Simulation summary

Crystal & Symmetry & System & Functional & Remark & Result \\
\hline
an O vacancy with added 2 H near the interface of Hf0.5Zr0.5O2/SiO2 on Si(001) & - & 0.1 Å into the amorphous Hf0.5Zr0.5O2 from interface 2, the first interface of SiO2 with Hf0.5Zr0.5O2 & HSE06 & one site in one model; its depth differs with its charge & total spin moment in charge state +1 1 Bohr magnetons; largest local magnetic moment by Hirshfeld analysis, on Si, charge state +1 0.46 Bohr magnetons \\
a-Al₂O₃ surface at a coverage of 7.2 F nm⁻² & - & etch step HCl(g) → Cl (on 1 Al) + H (on 1 O), with the surface's O-Al and O-Al parted (HCl splitting its H-Cl bond, starting over Al and O), 1.11 nm² slab model & RPBE//r2SCAN+rVV10 & not checked against measurements; a surface atom is also pulled from its site; one patch of a glass that a learned potential made; the surface is metastable, as it has a lower form & reaction energy from separated reactants to product -0.97 eV \\
Ge & - & sulfur at a substitutional site next to boron at a substitutional site (SGe–BGe), net magnetization 0 μB (q = +1), 1 μB (q = 0) & r²SCAN & such barriers missed their lab check, and real ones can be far lower & classical activation energy for hole capture at charge 0, from the CC diagram 0.00 eV \\
an adatom of Al on the Se face on free-standing monolayer WSSe (Janus 2H) & - & - & dielectric-dependent range-separated hybrid r2SCAN & such values missed their lab check & (0/+) charge transition level above the VBM 1.78 eV; (0/+) charge transition level below the CBM 0.98 eV; (+1/0) charge transition level relative to the vacuum level -4.33 eV \\
Os2Al3 & I4/mmm & free-standing 2.2 nm thick (110) film, 10 atomic layers, 300 K, current along [1-10], by projection on atomic spheres & r²SCAN & - & proportion of the total ballistic conductance G_bal on the Al and Os atoms of plane 1 from the top 20.2 %; proportion of the total ballistic conductance G_bal on the Al and Os atoms of plane 2 from the top 8.6 %; proportion of the total ballistic conductance G_bal on the Al and Os atoms of plane 3 from the top 6.8 %; proportion of the total ballistic conductance G_bal on the Al and Os atoms of plane 4 from the top 7.4 %; proportion of the total ballistic conductance G_bal on the Al and Os atoms of plane 5 from the top 7.0 % \\
SrTiO₃ (perovskite, 8 f.u. cell, 2 Na in place of Sr, 2 Ta in place of Ti) & - & one fully relaxed SQS supercell, Cm symmetry, a_pc ≤ b_pc ≤ c_pc & LDA & the same calculation in PBEsol on the r2SCAN+rVV10 structure missed its lab check & ε_∞,aa 5.86; electronic dielectric constant ε_∞ along b 5.90; ε^∞_cc 5.90 \\
bare Ir(111) surface & - & ordered monolayer of the phosphonic acid C12H27O3P (R-PO(OH)2 → RPO3H* + ½ H2, R = dodecyl), surface density 5.24 molecules per nm², 1 in each cell & rev-vdW-DF2 & this kind of calculation missed its lab check; such tilts were far too large & chain tilt θ_t away from the perpendicular to the surface 15 degrees \\
Ru(0001) surface with a monolayer of hydrogen adsorbed at fcc hollow sites & - & surface Ru atom (bonded to 3 H and 9 Ru, and to Ga of the adsorbate; 0.1 Å above the adsorbate-free surface's top heavy atom) beside intact adsorbed GaCl3, adsorbate coverage of 0.99 per nm² & r2SCAN ΔSCF on r2SCAN+rVV10 geometries & its lab check passed, but had no case like this & Ru 3d5/2 binding energy (referenced to the Fermi level, calibrated to one measured line) 279.77 eV; Ru 3d5/2 BE shift from the substrate signal -0.23 eV; initial-state term of ΔE_B(Ru 3d5/2) relative to the substrate line -0.27 eV; final-state term of ΔE_B(Ru 3d5/2) relative to the substrate peak 0.04 eV \\
nitrogen dangling bond with three Ga neighbours plus an added F atom, near the interface of SiO₂ grown on the polar faces of GaN & - & distance from interface 2 1.1 Å, within GaN, (000-1) N-face in contact with SiO₂ & r²SCAN & one site in one model; a metastable level in HSE06; a lower structure may be missing; the carrier is trapped on other atoms nearby; the same calculation in HSE06 missed its lab check & Fermi level position above the GaN VBM where the stable charge state changes between +1 and 0 0.06 eV \\
atomic nitrogen adsorbed on the silicon-terminated (011) surface of PtSi & - & axes b < a < c, 1.3 N atoms/nm², most stable site & RPBE on rescaled rev-vdW-DF2 geometries & the same calculation in rev-vdW-DF2 missed its lab check on pure metals; metastable, as a structure with a displaced host atom lies lower & nitrogen adsorption energy ΔE_ads referenced to NH₃(g) − 3/2 H₂(g) (negative values are exothermic) 2.52 eV \\
a single Al adatom on Cu(100) under 3% of biaxial tension & - & - & r2SCAN+rVV10 & this method missed its lab check on metal adatoms & adatom binding energy relative to the free atom (negative = bound) -3.819 eV \\
NiAl bicrystal (CsCl structure type) with Al atoms replaced by Mn at its Σ9 (221)[1-10] symmetric tilt boundary & - & with 1.35 solute atoms per square nanometre & LDA + Landauer transport & the same calculation in r2SCAN missed its lab check on pure metals' clean boundaries; a lower structure may exist; what a magnetic solute adds depends strongly on the functional; may not be converged & specific resistance of the spin-up channel 2.13 fΩ m²; spin-down resistance-area product 2.17 fΩ m² \\